First-principles data

r2SCAN+rVV10 gives Bi3 Ca7 O2 (107) [I4/mmm] a work function Φ of 3.10 eV. G₀W₀@PBEsol predicts that CrRu3 [P63/mmc] (start: PBEsol) has a G0W0/PBEsol hot-electron lifetime at 2 eV of 4.8 fs, a PBEsol+G₀W₀ inelastic mean free path (IMFP) of 2 eV electrons of 1.5 nm, an inelastic lifetime τ of 2 eV holes from PBEsol-based G0W0 of 5.4 fs, a hole inelastic mean free path at 2 eV (G0W0 on top of PBEsol) of 1.4 nm and a PBEsol+G₀W₀ inelastic mean free path (IMFP) of 5 eV electrons of 1.5 nm. hybrid DFT (HSE06) predicts that K1 O12 Sb3 Zn4 [R3] has a high-frequency dielectric constant of 3.47, a lowest zone-centre optical mode frequency of 70 cm^-1 and a highest phonon frequency at Γ with the non-analytical term correction of 737 cm^-1. strained cells' stresses (r2SCAN+rVV10) predicts that Cl3 Rh1 Te6 [R-3c] has a longitudinal modulus used as AMSET input of 35 GPa. HSE06+D3 gives Al1 La3 Te6 [Cmc21] a formation energy from the elements of -1.49 eV/atom. DFT (r2SCAN) gives D0a TiCu3 (011) a surface energy γ of 2.01 J/m². DFT (r2SCAN) predicts that Rh2ZrSi [Cmcm] has a spectral bandwidth of optical hyperbolicity of 0.00 eV, a CIE 1976 a,b chroma of 3, a L* value of 79, a CIELAB red–green component of 0.00, a b* value of 3 and a minimum ħω_p over polarizations of 2.81 eV. r2SCAN+rVV10 predicts that ordered InAs0.5P0.5 (112) [P-4m2] has a surface energy γ of 0.76 J/m². r2SCAN, from the optical spectrum predicts that La4Al3O10 [I4/mmm] has an intraband plasma energy ħω_p of 1.59 eV. r2SCAN+rVV10 predicts that Na5CuI4 [I4/mmm] has a density of 3.60 g/cm3, a ΔE vs. competing phases of 181 meV/atom and a cohesive energy of 2.56 eV/atom. DFT (r2SCAN) predicts that TaRu7 [P-6m2] has a volume per atom of 14.0 Å³/atom. hybrid DFT (HSE06) predicts that Li2Er2B2TeO10 [P21/c] (remark: 4f levels left out) has a calculated smallest direct band-gap energy Eg,dir of 5.29 eV.